{"compound": "Pd5Cu10Sn3", "space_group": "I4mm, No. 107", "method": "r2SCAN", "mass per unit volume [g/cm3]": 9.81, "cohesion energy [eV atom⁻¹]": 3.99, "DOS at EF [per eV per atom]": 0.339}
{"compound": "berlinite aluminum phosphate", "space_group": "P3_121, No. 152", "method": "PBE", "mass per unit volume [g/cm3]": 2.45, "E_compound − E_competing phases [meV atom⁻¹]": 9, "cohesion energy [eV atom⁻¹]": 5.85, "lab value": "density = 2.56 g/cm³ (berlinite)"}
{"compound": "UMo2N6", "space_group": "Amm2, No. 38", "method": "r2SCAN", "mass per unit volume [g/cm3]": 7.08, "cohesion energy [eV atom⁻¹]": 5.39, "DOS at EF [per eV per atom]": 0.10}
{"compound": "YMn6AlO9", "space_group": "Cm, No. 8", "method": "r²SCAN+U", "mass per unit volume [g/cm3]": 4.47, "E_compound − E_competing phases [meV atom⁻¹]": 42}
{"compound": "Cr3TeI3Br4", "space_group": "P3m1", "method": "r²SCAN+rVV10", "mass per unit volume [g/cm3]": 5.14, "E_compound − E_competing phases [meV atom⁻¹]": 21, "cohesion energy [eV atom⁻¹]": 2.99}
{"compound": "KSi2N3", "space_group": "Cmc2_1, No. 36", "method": "r2SCAN", "mass per unit volume [g/cm3]": 3.40, "cohesion energy [eV atom⁻¹]": 5.21}
{"compound": "La2SBr2", "space_group": "R-3m, No. 166", "method": "r²SCAN+rVV10", "mass per unit volume [g/cm3]": 5.16, "E_compound − E_competing phases [meV atom⁻¹]": -18, "cohesion energy [eV atom⁻¹]": 5.16, "DOS at EF [per eV per atom]": 0.34}
{"compound": "potassium sulfate", "space_group": "P6_3mc, No. 186", "method": "r2SCAN", "mass per unit volume [g/cm3]": 2.46, "E_compound − E_competing phases [meV atom⁻¹]": 42, "cohesion energy [eV atom⁻¹]": 4.27, "lab value": "K2SO4 (arcanite, Pnma): density = 2.66 g/cm³"}
{"compound": "Ni3TeO6", "space_group": "R3", "method": "r2SCAN", "mass per unit volume [g/cm3]": 6.42, "E_compound − E_competing phases [meV atom⁻¹]": -36, "cohesion energy [eV atom⁻¹]": 4.50}
{"compound": "ilmenite-type lithium metaarsenate", "method": "PBE", "mass per unit volume [g/cm3]": 4.32, "E_compound − E_competing phases [meV atom⁻¹]": -23, "cohesion energy [eV atom⁻¹]": 4.34, "lab value": "LiAsO3 (C2/c): density = 3.66 g/cm³ (single crystal, pycnometry)"}
{"compound": "spinel cobalt orthosilicate", "method": "r2SCAN", "mass per unit volume [g/cm3]": 5.18, "cohesion energy [eV atom⁻¹]": 5.53, "lab value": "density = 5.17 g/cm³ (spinel)"}
{"compound": "Na2Ba(CO3)2", "space_group": "R-3, No. 148", "method": "r²SCAN+rVV10", "mass per unit volume [g/cm3]": 3.38, "E_compound − E_competing phases [meV atom⁻¹]": 56, "cohesion energy [eV atom⁻¹]": 5.48}